Computed values

formula	system	method	remark	onset of the O K-edge absorption (where the cross-section reaches 0.25 Mb) [eV]	centroid of the O K-edge absorption (over 528 to 548 eV) [eV]	peak energy of the O K-edge absorption (1st of 4 peaks) [eV]	peak energy of the O K-edge absorption (2nd of 4 peaks) [eV]	peak energy of the O K-edge absorption (3rd of 4 peaks) [eV]	peak energy of the O K-edge absorption (4th of 4 peaks) [eV]
amorphous In-Ga mixed oxide with a molar In-to-Ga ratio of 1:1	O atom (neighbours Ga at 1.83 Å (which has 4 O), In at 2.08 Å (5 O), In at 2.22 Å (6 O)), quenched sample no. 5, free of defects, convolved with a 1 eV broadening function, energies calibrated on the observed peak of ZnO	r2SCAN with a full core hole	such values missed their lab check; a learned potential made the glass	531.73	538.51	533.1	536.5	539.3	543.0